Calculated properties

[r2SCAN] IrSi3V12 [Pmmm]: interband ε2 (3 eV) = 20, interband ε2 (5 eV) = 10
[r2SCAN] B6Ta4Ti [Cmmm]: interband ε2 (3 eV) = 14, interband ε2 (5 eV) = 11
[r2SCAN] In5Pt2Sr [Immm]: interband ε2 (3 eV) = 10, interband ε2 (5 eV) = 5.0
[r2SCAN] Ag3La4Ni2 [P2/m]: interband ε2 (3 eV) = 9.7, interband ε2 (5 eV) = 5.3
[r2SCAN] Co13La [Fm-3c]: interband ε2 (3 eV) = 20, interband ε2 (5 eV) = 5.2
[r2SCAN] Ge3MgRh4Sr2 [P-4m2]: interband ε2 (3 eV) = 8.8, interband ε2 (5 eV) = 4.6
[r2SCAN] Ta7Nb [I4/mmm]: interband ε2 (0.5 eV) = 16, interband ε2 (0.75 eV) = 6.9, interband ε2 (1 eV) = 6.5, interband ε2 (1.25 eV) = 7.6, interband ε2 (1.5 eV) = 7.4, interband ε2 (2 eV) = 6.2
[r2SCAN] LaAgZn [Imm2]: interband ε2 (3 eV) = 7.5, interband ε2 (5 eV) = 5.0